Formula  Space group  Case  Functional  Computed E_gap [eV]
InGaSTe  P-3m1, No. 164  sheet, 1 layer  LDA  0.00
GeAsF5  P1, No. 1  -  SCAN  4.35